With r2SCAN-D4//ωB97X-D3(BJ), we obtain for gaseous Ni(CO)2(PH3) (name: dicarbonyl(phosphine)nickel) (remark: not checked against measurements; the double hybrid and the other functionals disagree) a vertical ionization energy of 8.17 eV, an adiabatic ionization energy of 7.78 eV and a vertical electron affinity of 0.63 eV.
With r2SCAN-D4//ωB97X-D3(BJ), we obtain for gaseous GaHCl (name: chlorohydridogallium) (remark: not checked against measurements) a vertical ionization energy of 8.77 eV, an adiabatic ionization energy of 7.67 eV, a vertical electron affinity of 1.32 eV, an adiabatic electron affinity of 1.84 eV and an anion vertical detachment energy of 2.23 eV.
Calculations on gaseous MoCl2(NMe2) (name: dichloro(dimethylamido)molybdenum) with B2GP-PLYP-D3(BJ)//ωB97X-D3(BJ) (remark: not checked against measurements; spin-contaminated) yield a vertical ionization energy of 8.09 eV, an adiabatic ionization energy of 7.67 eV and an anion vertical detachment energy of 2.32 eV.
Calculations on gaseous W(OMe) (name: methoxotungsten) with ωB97M-V//ωB97X-D3(BJ) (remark: not checked against measurements; a ground state's spin is unsure) yield a vertical ionization energy of 7.25 eV, an adiabatic ionization energy of 7.18 eV, a vertical electron affinity of 0.54 eV and an adiabatic electron affinity of 0.74 eV.
Calculations on gaseous AsO(OH) (name: hydroxooxoarsenic) with r2SCAN-D4//ωB97X-D3(BJ) (remark: not checked against measurements) yield a vertical ionization energy of 10.65 eV, an adiabatic ionization energy of 10.43 eV, a vertical electron affinity of 0.67 eV, an adiabatic electron affinity of 0.99 eV and an anion vertical detachment energy of 1.12 eV.
Calculations on gaseous CH3CHF2 (name: 1,1-difluoroethane) with CCSD(T)//ωB97X-D3(BJ) yield a vertical ionization energy of 12.83 eV and an adiabatic ionization energy of 11.72 eV.
Calculations on gaseous Zn(OAc) (name: (acetato)zinc) with ωB97M-V//ωB97X-D3(BJ) (remark: not checked against measurements) yield a vertical ionization energy of 8.19 eV, an adiabatic ionization energy of 7.94 eV, a vertical electron affinity of 1.35 eV, an adiabatic electron affinity (the anion is rearranged) of 1.81 eV and an anion vertical detachment energy (the anion is rearranged) of 2.57 eV.
Calculations on gaseous Ru(OH) (name: hydroxoruthenium) with B2GP-PLYP-D3(BJ)//ωB97X-D3(BJ) (remark: not checked against measurements) yield a vertical ionization energy of 7.72 eV and an adiabatic ionization energy of 7.62 eV.
Calculations on gaseous GeCl2(SMe2) (name: dichloro(dimethyl sulfide)germanium) with B2GP-PLYP-D3(BJ)//ωB97X-D3(BJ) (remark: not checked against measurements) yield a vertical ionization energy of 8.89 eV, an adiabatic ionization energy of 8.32 eV, an adiabatic electron affinity (the anion is in loosely held pieces) of 0.90 eV and an anion vertical detachment energy (the anion is in loosely held pieces) of 1.91 eV.
Calculations on gaseous SnMe3Br (name: bromotrimethyltin) with PBE0-D3(BJ)//ωB97X-D3(BJ) (remark: not checked against measurements) yield a vertical ionization energy of 9.34 eV, an adiabatic ionization energy of 8.92 eV, an adiabatic electron affinity of 0.33 eV and an anion vertical detachment energy of 1.90 eV.
Calculations on gaseous Si(SiH3)F2 (name: difluoro(silyl)silicon) with B2GP-PLYP-D3(BJ)//ωB97X-D3(BJ) (remark: not checked against measurements) yield a vertical ionization energy of 8.52 eV, a vertical electron affinity of 1.19 eV, an adiabatic electron affinity of 1.84 eV and an anion vertical detachment energy of 2.38 eV.
Calculations on gaseous SnH2(vinyl) (name: dihydrido(vinyl)tin) with PBE0-D3(BJ)//ωB97X-D3(BJ) (remark: not checked against measurements) yield a vertical ionization energy of 7.74 eV, an adiabatic ionization energy of 7.00 eV, a vertical electron affinity of 1.20 eV, an adiabatic electron affinity of 1.80 eV and an anion vertical detachment energy of 2.31 eV.
With B2GP-PLYP-D3(BJ)//ωB97X-D3(BJ), we obtain for gaseous Ir(Me-amd)(CO) (name: carbonyl(N,N'-dimethylacetamidinato)iridium) (remark: not checked against measurements) a vertical ionization energy of 7.28 eV, an adiabatic ionization energy of 6.85 eV, a vertical electron affinity of 0.77 eV, an adiabatic electron affinity (the anion is rearranged) of 1.33 eV and an anion vertical detachment energy (the anion is rearranged) of 2.91 eV.
With PBE0-D3(BJ)//ωB97X-D3(BJ), we obtain for gaseous MoCl3Br (name: bromotrichloromolybdenum) (remark: not checked against measurements) a vertical ionization energy of 8.83 eV, an adiabatic ionization energy of 8.68 eV, a vertical electron affinity of 2.00 eV, an adiabatic electron affinity of 2.72 eV and an anion vertical detachment energy of 3.43 eV.
With r2SCAN-D4//ωB97X-D3(BJ), we obtain for gaseous GaBr3(SMe2) (name: tribromo(dimethyl sulfide)gallium) (remark: not checked against measurements) a vertical ionization energy of 9.27 eV, an adiabatic ionization energy of 9.11 eV, an adiabatic electron affinity (the anion is in loosely held pieces) of 1.25 eV and an anion vertical detachment energy (the anion is in loosely held pieces) of 3.42 eV.
With PBE0-D3(BJ)//ωB97X-D3(BJ), we obtain for gaseous GaH2I (name: dihydridoiodogallium) a vertical ionization energy of 9.50 eV.
With B2GP-PLYP-D3(BJ)//ωB97X-D3(BJ), we obtain for gaseous Ta(OMe)2 (name: dimethoxotantalum) (remark: not checked against measurements; a ground state's spin is unsure) a vertical ionization energy of 6.73 eV and an adiabatic ionization energy of 6.56 eV.
With PBE0-D3(BJ)//ωB97X-D3(BJ), we obtain for gaseous Zn(NHMe)2 (name: bis(methylamido)zinc) (remark: not checked against measurements) a vertical ionization energy of 7.83 eV and an adiabatic ionization energy of 7.51 eV.
With B2GP-PLYP-D3(BJ)//ωB97X-D3(BJ), we obtain for gaseous SiCl2 (name: silicon dichloride) a vertical ionization energy of 9.98 eV, an adiabatic ionization energy of 9.50 eV and an adiabatic electron affinity of 1.17 eV.
Calculations on gaseous Co(C2Me2)(CO)(NO) (name: (2-butyne)(carbonyl)(nitrosyl)cobalt) with B2GP-PLYP-D3(BJ)//ωB97X-D3(BJ) (remark: not checked against measurements) yield a vertical ionization energy of 7.68 eV and an adiabatic ionization energy of 7.21 eV.
With r2SCAN-D4//ωB97X-D3(BJ), we obtain for gaseous [CuF]2 (name: copper monofluoride dimer) (remark: the double hybrid and the other functionals disagree) a vertical ionization energy of 9.22 eV.
With ωB97M-V//ωB97X-D3(BJ), we obtain for gaseous Mg(NMe2) (name: (dimethylamido)magnesium) (remark: not checked against measurements) a vertical ionization energy of 6.98 eV, a vertical electron affinity of 1.11 eV, an adiabatic electron affinity of 1.22 eV and an anion vertical detachment energy of 1.25 eV.
With r2SCAN-D4//ωB97X-D3(BJ), we obtain for gaseous RuF(OH) (name: fluoro(hydroxo)ruthenium) (remark: not checked against measurements) a vertical ionization energy of 9.60 eV and a vertical electron affinity of 1.54 eV.
Calculations on gaseous BMe(OH2) (name: aqua(methyl)boron) with ωB97M-V//ωB97X-D3(BJ) (remark: not checked against measurements) yield a vertical ionization energy of 9.34 eV and an adiabatic ionization energy of 6.51 eV.